Calculated properties

At the PBE0-D3(BJ)/SMD//B3LYP-D4 level, the reaction of HF2⁻ with Si(OH)3-C6H5 in water that breaks the Si-C bond (cluster model of an as-made or post-plasma low-k film) (3 added explicit waters, c(etchant) = 1 mol/L, along the associative path) (remark: this method missed its lab check) shows a G(reactant complex) − G(separated reactants) at 25 °C of 4.2 kJ/mol, a Gibbs free energy of the first transition state (Si-F bond formation) relative to the separated reactants at 25 °C of 59.6 kJ/mol, a G(adduct intermediate) − G(separated reactants) at 25 °C of 38.6 kJ/mol, a ΔG‡(TS2) with respect to the separated reactants for Si–C scission with H transfer at 25 °C of 122.8 kJ/mol and a G_rel of the product complex (25 °C, reference: infinitely separated reactants) of -89.2 kJ/mol.
At the LC-ωPBE-D3(BJ)/SMD//B3LYP-D4 level, aqueous H2O2 oxidation of the Si–H bond in the SiGe model cluster Si(GeH3)(SiH3)2–H (multistep oxidation in 1 M etchant with 3 extra explicit solvent waters) (remark: this method missed its lab check) shows a G(reactant complex) − G(separated reactants) at 25 °C of 30.3 kJ/mol, a G(adduct intermediate) − G(separated reactants) at 25 °C of 112.2 kJ/mol, a ΔG‡ of TS2 measured from the separated reactants at 25 °C (H–O formation with Si–H and O–O scission) of 166.9 kJ/mol and a G_rel of the product complex (25 °C, reference: infinitely separated reactants) of -380.3 kJ/mol.
According to r2SCAN-D4/SMD//B3LYP-D4, the aqueous cleavage of the Si-O bond of Si(SiH3)3-OH (a cluster model of silicon) by water (helped by H3PO4) (with 3 extra water molecules treated explicitly, 1 mol L⁻¹ etchant, direct pathway involving no adduct) (remark: this method missed its lab check) has a G(reactant complex) − G(separated reactants) at 25 °C of 11.2 kJ/mol, a ΔG_TS vs. isolated reactants (Si–O formation + Si–O scission + 2 H transfers, T = 25 °C) of 76.5 kJ/mol and a G_rel of the product complex (25 °C, reference: infinitely separated reactants) of 13.2 kJ/mol.
According to ωB97M-V/SMD//B3LYP-D4, the Si(NH2)2-NH Si-N bond of the silicon nitride model ring Si(NH2)2NH(SiH2NH)3 broken by HF with H3O⁺ in water (microsolvated by 3 additional H2O, c(preassociated etchant) = 1 mol/L, associative path) (remark: this method missed its lab check) has a G(reactant complex) − G(separated reactants) at 25 °C of -29.1 kJ/mol, a Gibbs free energy of the first transition state (Si-O bond formation) relative to the separated reactants at 25 °C of -17.1 kJ/mol, a relative free energy ΔG of the adduct IM1 at 25 °C (separated reactants taken as zero) of -38.6 kJ/mol, a ΔG‡ of TS2 (2 H transfers) measured from the separated reactants at 25 °C of -34.9 kJ/mol, a ΔG(IM2) relative to isolated reactants (adduct, T = 25 °C) of -77.4 kJ/mol and a ΔG(separated reactants → TS3) at 25 °C with 3 H transfers in TS3 of -43.5 kJ/mol.
According to r2SCAN-D4/SMD//B3LYP-D4, the Si–C cleavage reaction of SiF3-CH2SiH3 (a cluster modeling SiC or SiCO) with H3PO4 in water (3 added explicit waters, c(etchant) = 1 mol/L, along the associative path) (remark: this method missed its lab check) has a G(reactant complex) − G(separated reactants) at 25 °C of 29.3 kJ/mol, a Gibbs energy of the first transition state relative to the separated reactants (2 Si-O bonds form, 25 °C) of 77.3 kJ/mol, a G(adduct intermediate) − G(separated reactants) at 25 °C of 53.8 kJ/mol, a ΔG‡(TS2) with respect to the separated reactants for Si–C scission with H transfer at 25 °C of 133.7 kJ/mol and a G_rel of the product complex (25 °C, reference: infinitely separated reactants) of -64.2 kJ/mol.
According to r2SCAN-D4/SMD//B3LYP-D4, the aqueous cleavage of the Si-Ge bond of Si(GeH3)2(OH)-GeH3 (a cluster model of SiGe) by OH⁻ with N(CH3)4⁺ (3 further explicit waters, etchant at 1 mol/L, its parts already together, associative path) (remark: this method missed its lab check) has a G(reactant complex) − G(separated reactants) at 25 °C of -23.8 kJ/mol, a Gibbs free energy of the first transition state (Si-O bond formation) relative to the separated reactants at 25 °C of 32.7 kJ/mol, a relative free energy ΔG of the adduct IM1 at 25 °C (separated reactants taken as zero) of 2.0 kJ/mol, a relative free energy of the bond-cleaved second intermediate bearing a new group on its center (25 °C, sum of isolated reactants set to zero) of -24.6 kJ/mol, a Gibbs free energy change at 25 °C from the isolated reactants to the third transition state (transfer of hydrogen) of -21.3 kJ/mol and a G_rel of the product complex (25 °C, reference: infinitely separated reactants) of -86.7 kJ/mol.
According to ωB97M-V/SMD//B3LYP-D4, the aqueous reaction in which H2O2 combined with HF oxidizes the silicon–silicon bond of SiH(SiH3)(OH)-SiH3 (a molecular model of silicon) (3 extra explicit H2O, preassociated etchant at 1 mol/L, concerted oxidation) (remark: this method missed its lab check) has a G(reactant complex) − G(separated reactants) at 25 °C of 18.2 kJ/mol, a TS free energy vs. isolated reactants (2 new Si-O bonds, Si-Si and O-O cleaved, 3 H transfers) at 25 °C of 98.0 kJ/mol and a G_rel of the product complex (25 °C, reference: infinitely separated reactants) of -513.1 kJ/mol.
According to PBE0-D3(BJ)/SMD//B3LYP-D4, the aqueous cleavage of the Al-As bond of Al(OH)2(H2O)-AsH2 (a cluster model of AlAs) by acid hydrolysis with H3O⁺ (3 further explicit waters, etchant at 1 mol/L, hydrolysis) (remark: this method missed its lab check; includes the metal's uptake of water; the metal may hold too few waters) has a G(reactant complex) − G(separated reactants) at 25 °C of -21.2 kJ/mol, a ΔG(TS) relative to separated reactants (Al–As bond breaking, H transfer, 25 °C) of 35.4 kJ/mol and a G_rel of the product complex (25 °C, reference: infinitely separated reactants) of -67.2 kJ/mol.
At the LC-ωPBE-D3(BJ)/SMD//B3LYP-D4 level, the aqueous SiF3-OSi(OH)3 + H3PO4 reaction (Si–O cleavage, SiO2 cluster model) (2 added explicit waters, c(etchant) = 1 mol/L, along the associative path) (remark: this method missed its lab check) shows a G(reactant complex) − G(separated reactants) at 25 °C of 10.6 kJ/mol, a Gibbs free energy of the first transition state (Si-O bond formation) relative to the separated reactants at 25 °C of 14.4 kJ/mol, a relative free energy ΔG of the adduct IM1 at 25 °C (separated reactants taken as zero) of -4.3 kJ/mol, a relative free energy of TS2 at 25 °C (Si-O bond formation, separated reactants taken as zero) of 24.2 kJ/mol, a ΔG(IM2) relative to isolated reactants (adduct, T = 25 °C) of 11.3 kJ/mol and a ΔG(separated reactants → TS3) at 25 °C with 2 H transfers in TS3 of 41.6 kJ/mol.
At the PBE0-D3(BJ)/SMD//B3LYP-D4 level, the aqueous cleavage of the In-O bond of In(OH)2(H2O)-OZn(OH)(H2O)2 (a cluster model of an oxide of In, Ga, Zn or Sn, such as IGZO or ITO) by HF with H3O⁺ (3 further explicit waters, etchant at 1 mol/L, its parts already together, a path on which the metal first binds the new group) (remark: this method missed its lab check; includes the metal's uptake of water; the metal may hold too few waters; forms with a further bridge, which can be much lower, were left out) shows a G(reactant complex) − G(separated reactants) at 25 °C of -82.9 kJ/mol, a ΔG of the intermediate vs. separated reactants (bond intact, new ligand other than H2O on the metal, 25 °C) of -95.4 kJ/mol, a G(TS2) − G(separated reactants) for In–O bond breaking with H transfer at 25 °C of -56.1 kJ/mol and a G_rel of the product complex (25 °C, reference: infinitely separated reactants) of -75.3 kJ/mol.
According to DLPNO-CCSD(T)/CBS//B3LYP-D4 plus ωB97M-V/SMD solvation, the aqueous cleavage of the Ge-Si bond of GeH2(SiH3)-SiH3 (a cluster model of SiGe) by F⁻ (1 further explicit water, etchant at 1 mol/L, direct path with no adduct) (remark: this method missed its lab check; with so few waters the separated reactants lie too high, so the etchant seems too reactive) has a G(reactant complex) − G(separated reactants) at 25 °C of 29.9 kJ/mol, a Gibbs energy of the first transition state relative to the separated reactants (Ge-F forms, Ge-O forms and Ge-Si breaks, 25 °C) of 138.9 kJ/mol, a G(intermediate) − G(separated reactants) at 25 °C (bond broken, new group on the center) of 137.1 kJ/mol, a free energy of the hydrogen-transfer transition state TS2 with respect to the isolated reactants at 25 °C of 153.7 kJ/mol and a G_rel of the product complex (25 °C, reference: infinitely separated reactants) of 49.1 kJ/mol.
According to LC-ωPBE-D3(BJ)/SMD//B3LYP-D4, the aqueous cleavage of the In-O bond of In(OH)2(H2O)-OZn(OH)(H2O)2 (a cluster model of an oxide of In, Ga, Zn or Sn, such as IGZO or ITO) by HF (3 further explicit waters, etchant at 1 mol/L, a path on which the metal first binds the new group) (remark: this method missed its lab check; includes the metal's uptake of water; the metal may hold too few waters; forms with a further bridge, which can be much lower, were left out) has a G(reactant complex) − G(separated reactants) at 25 °C of -29.5 kJ/mol, a Gibbs free energy of the first transition state (In-F bond formation) relative to the separated reactants at 25 °C of -9.5 kJ/mol, a ΔG of the intermediate vs. separated reactants (bond intact, new ligand other than H2O on the metal, 25 °C) of -40.8 kJ/mol, a ΔG‡(TS2) with respect to the separated reactants for In–O bond scission at 25 °C of -3.0 kJ/mol and a G_rel of the product complex (25 °C, reference: infinitely separated reactants) of -25.7 kJ/mol.
At the r2SCAN-D4/SMD//B3LYP-D4 level, the cluster-model (Si10, H-capped, (100)-like) edge SiF2-Si bond under oxidation by H2O2 with F⁻ in aqueous solution (microsolvated by 3 additional waters, 1 M etchant with its components preassociated, oxidation via a stepwise route) (remark: this method missed its lab check) shows a G(reactant complex) − G(separated reactants) at 25 °C of 8.7 kJ/mol, a Gibbs free energy of the first transition state (Si-F bond formation) relative to the separated reactants at 25 °C of 13.0 kJ/mol, a G(adduct intermediate) − G(separated reactants) at 25 °C of -8.2 kJ/mol, a Gibbs energy of the second transition state relative to the separated reactants (2 Si-O bonds form, Si-Si breaks, O-O breaks and 3 H transfers, 25 °C) of 4.1 kJ/mol and a G_rel of the product complex (25 °C, reference: infinitely separated reactants) of -524.8 kJ/mol.
According to LC-ωPBE-D3(BJ)/SMD//B3LYP-D4, HF-induced splitting of InF2(H2O)-NHIn(OH)2(H2O) (InN model cluster) at its In–N bond with H3O⁺ as co-reactant under aqueous conditions (with 3 extra waters treated explicitly, 1 mol L⁻¹ preassembled etchant, metal first coordinates the incoming group) (remark: this method missed its lab check; includes the metal's uptake of water; the metal may hold too few waters; forms with a further bridge, which can be much lower, were left out) has a G(reactant complex) − G(separated reactants) at 25 °C of -108.2 kJ/mol, a Gibbs free energy of the first transition state (In-F bond formation) relative to the separated reactants at 25 °C of -84.1 kJ/mol, a ΔG of the intermediate vs. separated reactants (bond intact, new ligand other than H2O on the metal, 25 °C) of -120.9 kJ/mol, a Gibbs free energy ΔG at 25 °C of the second transition state, involving cleavage of the In–N bond and 2 hydrogen transfers, referenced to infinitely separated reactants of -36.9 kJ/mol and a G_rel of the product complex (25 °C, reference: infinitely separated reactants) of -139.8 kJ/mol.
According to r2SCAN-D4/SMD//B3LYP-D4, cleavage of SiH2(NH2)-H at its Si-H bond by the HF2⁻ anion in water, a cluster model of hydrogen-rich nitride or polysilazane (3 added explicit waters, c(etchant) = 1 mol/L, along the associative path) (remark: this method missed its lab check) has a G(reactant complex) − G(separated reactants) at 25 °C of 22.4 kJ/mol, a Gibbs free energy of the first transition state (Si-F bond formation) relative to the separated reactants at 25 °C of 34.2 kJ/mol, a relative free energy ΔG of the adduct IM1 at 25 °C (separated reactants taken as zero) of -32.4 kJ/mol, a relative free energy of TS2 at 25 °C (Si-F bond formation, separated reactants taken as zero) of 1.7 kJ/mol, a ΔG(IM2) relative to isolated reactants (adduct, T = 25 °C) of -19.9 kJ/mol and a ΔG(TS3, Si–H cleavage) vs. separated reactants at 25 °C of 24.6 kJ/mol.
At the LC-ωPBE-D3(BJ)/SMD//B3LYP-D4 level, aqueous-phase Si–Br bond cleavage by H2O in a Si(SiH3)3–Br cluster representing silicon after halogen etching (with 1 more explicit water, in pure H2O, adduct-forming associative path) (remark: this method missed its lab check) shows a G(reactant complex) − G(separated reactants) at 25 °C of 25.7 kJ/mol, a Gibbs free energy of the first transition state (Si-O bond formation) relative to the separated reactants at 25 °C of 28.3 kJ/mol, a G(adduct intermediate) − G(separated reactants) at 25 °C of 26.7 kJ/mol and a G_rel of the product complex (25 °C, reference: infinitely separated reactants) of 29.8 kJ/mol.